DFT results

According to GGA-PBE, the (11-20) surface of Al2PAs (R3m) (11.9 Å film) has an electron affinity (EA) of 4.36 eV.
According to vdW-DF-cx, the (110) surface plane of ordered Ge0.5Si0.5O2 (C2221) (5.1 Å slab) has an electron affinity (EA) of 4.23 eV.
According to HSE06@PBE, a sheet of SnPtS4 (C2/m) (1 layer) has an electron affinity (EA) of 4.37 eV.
At the GGA-PBE level, the (10-10) surface of wurtzite AlN (P63mc) (10.8 Å film) shows an electron affinity (EA) of 2.84 eV. Experiment gives AlN (wurtzite, P63mc) an electron affinity of 1.9 eV (298 K).